DFT results

* Li2PbPaCl8 (P-1): r2SCAN+rVV10 shifted to the HSE06 gap onset of direct absorption at 1 per μm 4.52 eV, theoretical onset above band gap 1.21 eV, onset of direct absorption at 10 per μm 6.63 eV, direct absorption at 589 nm 0.00 per μm, efficiency of an ideal solar cell 0.5 μm thick by direct absorption 0.2 %
* Cs2AgYbCl6 (Fm-3m): r2SCAN+rVV10 formation energy -2.1 eV/atom
* Zr3TaNi2 (Fmm2): r2SCAN unscreened plasma energy of free electrons 3.14 eV, least unscreened plasma energy over polarisations 2.98 eV, lowest plasmon 17.62 eV, plasmonic quality −ε1/ε2 at 633 nm 0.38, sunlight absorbed by an opaque piece 34 %, daylight through a 10 nm film 21 %
* Cu2CdGeSe2S2 (C2): r2SCAN mean Bader basin volume (Cu) 14.6 Å³, mean Bader basin volume (Cd) 20.5 Å³, mean Bader basin volume (Ge) 15.1 Å³, mean Bader basin volume (Se) 28.4 Å³, mean Bader basin volume (S) 24.7 Å³
* Ca3Co2Ge7 (Cmmm): r2SCAN states at the Fermi level per eV per atom of its element (Ca 3d) 0.26, states at the Fermi level per eV per atom of its element (Co 3d) 1.01, states at the Fermi level per eV per atom of its element (Ge 4s) 0.067, states at the Fermi level per eV per atom of its element (Ge 4p) 0.34
* Ba2RhIrGe2 (P-4m2): r2SCAN+rVV10 nearest neighbours (Ir–Ge) 2.46 Å, nearest neighbours (Rh–Ge) 2.46 Å, nearest neighbours (Ba–Ge) 3.34 Å
* TaP (P-6m2): r2SCAN mean Bader basin volume (Ta) 14.0 Å³, mean Bader basin volume (P) 17.6 Å³
* Ti2Ni9Pt (P4/mmm): r2SCAN mean interband ε2 from 800 to 2500 nm 54
* La3IrAs (Cmcm): r2SCAN+rVV10 magnetisation 0.026 T, spin polarisation at Fermi level 9 %
* Rb3NiO2 (P41212): r2SCAN magnetic moment 0.2 μB/atom
* LaYAg2Bi4 (P4mm): r2SCAN+rVV10 interband ε2 (3 eV) 17, interband ε2 (5 eV) 6.7
* LaAg6Al2 (P4/mmm): r2SCAN field gradient Vzz (La) 4.80 ×10²¹ V/m², field gradient's asymmetry (La) 0.00, quadrupole coupling size (La) 23.9 MHz, highest NQR line (La) 5.12 MHz, field gradient Vzz (Al) 0.31 ×10²¹ V/m², field gradient's asymmetry (Al) 0.00